First-principles data

We ran PBEsol on GaAlB2As2P2 (space group Pm) and found that its longitudinal speed of sound in a polycrystal is 6.827 km/s, its transverse speed of sound in a polycrystal is 4.074 km/s and its elastic Debye temperature is 523.9 K.
We ran PBEsol on Zr₅C₂N₃ (space group P6̄m2, No. 187) and found that its density of states within about 0.2 eV of the Fermi level is 0.508 states/eV per atom.
We ran rVV10 on In₂Ga₂S₃Se (space group Cm, No. 8) and found that its volume is 25.7 Å³/atom.
We ran PBEsol on Sr₅Bi₂O₂ (space group P4/mmm, No. 123) and found that its elastic constant C33 is 85.92 GPa, its elastic constant C44 is 26.08 GPa, its Poisson's ratio (Hill average) is 0.262, its longitudinal speed of sound in a polycrystal is 3.717 km/s, its transverse speed of sound in a polycrystal is 2.111 km/s and its elastic Debye temperature is 229.8 K.
When Li2HgGeTe4 (space group I-42m) is calculated with SevenNet-0 (machine-learned potential), the shear modulus (Hill average) is 7.42 GPa, the Young's modulus (Hill average) is 20.09 GPa, the elastic constant C11 is 34.15 GPa, the elastic constant C12 is 24.31 GPa, the elastic constant C13 is 17.77 GPa and the elastic constant C33 is 24.86 GPa.
We ran HSE06 on Ti4SiSn (space group C2/m) and found that its density of states within about 0.2 eV of the Fermi level is 0.523 states/eV per atom.
We ran HSE06 on Nb₆Cr (space group C2/m, No. 12) (+1% axial strain in the [100] direction) and found that its calculated band gap is 0.00 eV.
When YPd₅Te (space group P4/mmm, No. 123) is calculated with HISS, the density of states within about 0.2 eV of the Fermi level is 0.190 states/eV per atom.
When CsKPdGe₂ (space group P6̄m2, No. 187) is calculated with rev-vdW-DF2, the formation energy is -0.04 eV/atom.
We ran r2SCAN on SnSe2O6 (space group P21/c) (+1.2% biaxial strain in the (100) plane) and found that its energy relative to the unstrained cell is 0.709 meV/atom and its mean in-plane stress, positive in tension is 0.602 GPa.
When Lu₂SbTe (space group R3m, No. 160) is calculated with PET-MAD-S 1.6 (machine-learned potential) (remark: without LO-TO splitting), the highest zone-center phonon frequency is 157 cm-1.
We ran AM05 on Mg₃Zn₄O₇ (space group R3m, No. 160) and found that its mean electron effective mass is 0.25 m_e.
We ran PET-OMat-S (machine-learned potential) on MnFeZn₄ (space group P4/mmm, No. 123) (remark: without LO-TO splitting) and found that its highest zone-center phonon frequency is 231 cm-1.
We ran HSE06 on Ca2CdAsSb (space group Cmc21) (on the lattice of Ca2MgAsSb) and found that its calculated band gap is 1.33 eV.
When Zn2Y2Cu2As3P (space group Cm) (-2% biaxial strain in the (001) plane) is calculated with PET-OMAD-S (machine-learned potential), the energy relative to the unstrained cell is 4.379 meV/atom and the mean in-plane stress, positive in tension is -1.995 GPa.
We ran HISS on Hg3CdS4 (space group P-43m) and found that its calculated smallest direct gap is 1.199 eV.
When Cd₄MgS₃Te₂ (space group R3m, No. 160) is calculated with LDA, the volume is 27.5 Å³/atom.
When AgCuF₆ (space group P312, No. 149) (+1.2% shear, axes [112̄0] and [11̄00]) is calculated with PBEsol, the lowest optical phonon at the zone centre (negative if imaginary) is 132.1 cm⁻¹.
We ran r2SCAN on zinc-blende boron phosphide (space group F4̄3m, No. 216) (+1% axial strain in the [110] direction) and found that its energy relative to the unstrained cell is 1.427 meV/atom and its uniaxial stress, positive in tension is 3.886 GPa.
We ran PET-MAD-S 1.6+D3(BJ) (machine-learned potential) on LiTiPdAl (space group F-43m) and found that its volume is 14.1 Å³/atom.
We ran PBEsol on BaCuSn (space group P-6m2) and found that its volume is 28.9 Å³/atom.
We ran PBEsol+DMFT on CdI2-type titanium ditelluride and found that its largest lasting moment of a d shell in the paramagnet is 0.110 μB, its largest instantaneous moment of a d shell is 1.546 μB and its mass enhancement of the quasiparticles is 1.151.
We ran r2SCAN on Cs₃AgF₄ (space group Immm, No. 71) and found that its static dielectric constant is 7.3.
We ran vdW-DF2 on Sr₂Ga₂Si₂PN₅ (space group P1, No. 1) and found that its mean electron effective mass is 0.42 m_e.